Computed values

amorphous InGaZnO4 cooled from the melt at 3 K/ps, Zn atom (with a share of the trapped electrons; neighbours O at 1.92, 2.09 and 2.11 Å; nearest metal Ga at 2.44 Å; 1.77 Å from the defect) at an O vacancy (charge 0; the missing O was bonded to 1 Ga and 2 Zn; nearest metals Ga at 1.4 Å, Zn at 1.8 Å, Zn at 1.9 Å, Ga at 2.9 Å and Ga at 3.0 Å) / HSE06 ΔSCF on r²SCAN geometries (remark: not checked against measurements; a learned potential made the glass) / Zn 2p binding energy relative to the average for zinc in the defect-free film 0.00 eV